hexagonal Sn5Ir6B2 (P-62m), relaxed using the r2SCAN functional | LAK | mean Fermi velocity: 6.27 ×10⁵ m/s
the gas-phase dissociative electron attachment e⁻ + PH2(SH) → PH(SH) + H⁻ | B2GP-PLYP-D3(BJ)//ωB97X-D3(BJ) (remark: not checked against measurements) | thermochemical threshold energy at 0 K: 2.58 eV